Simulation summary

Compound; Method; Remark; Thermochemical threshold energy at 0 K [eV]
dissociative (e,2e) reaction of gas-phase CHFClI leading to neutral CHFCl and the I⁺ ion; r2SCAN-D4//ωB97X-D3(BJ); -; 12.32
gas-phase dissociative electron attachment e⁻ + BH2(tBu) → BH2⁻ + tBu; r2SCAN-D4//ωB97X-D3(BJ); "not checked against measurements; a ground state's spin is unsure"; 3.20
electron-attachment-induced OH loss from gas-phase SeO(OH)2 giving SeO(OH)⁻; ωB97M-V//ωB97X-D3(BJ); not checked against measurements; 1.41
the gas-phase dissociative ionization e⁻ + CrOBr3 → CrBr3⁺ + O + 2 e⁻; PBE0-D3(BJ)//ωB97X-D3(BJ); "not checked against measurements; a ground state's spin is unsure"; 13.47
gas-phase dissociative electron attachment e⁻ + SeMe(SiH3) → Se(SiH3)⁻ + CH3; ωB97M-V//ωB97X-D3(BJ); not checked against measurements; 0.02
gas-phase dissociative ionization e⁻ + InHMe2 → InMe2⁺ + H + 2 e⁻; B2GP-PLYP-D3(BJ)//ωB97X-D3(BJ); not checked against measurements; 8.70
the gas-phase dissociative ionization e⁻ + HfF4(PH3) → HfF4 + PH3⁺ + 2 e⁻; B2GP-PLYP-D3(BJ)//ωB97X-D3(BJ); not checked against measurements; 10.19
O-loss channel forming SbO⁻ in DEA to gaseous SbO2; B2GP-PLYP-D3(BJ)//ωB97X-D3(BJ); not checked against measurements; 1.47
the gas-phase dissociative electron attachment e⁻ + FeO(OH) → Fe(OH) + O⁻; ωB97M-V//ωB97X-D3(BJ); "not checked against measurements; unsure, as CCSD(T) disagrees; a ground state's spin is unsure"; 2.89
H-atom loss on electron ionization of gaseous TeH(SH) (products: Te(SH)⁺ + H + 2 e⁻); B2GP-PLYP-D3(BJ)//ωB97X-D3(BJ); "not checked against measurements; a ground state's spin is unsure"; 10.94
gas-phase ion-pair formation e⁻ + PH2(vinyl) → PH2⁻ + C2H3⁺ + e⁻; ωB97M-V//ωB97X-D3(BJ); not checked against measurements; 10.70
gas-phase electron-impact dissociative ionization e + RhF2(NH2) → RhF2⁺ + NH2 + 2e; PBE0-D3(BJ)//ωB97X-D3(BJ); "not checked against measurements; a ground state's spin is unsure"; 12.57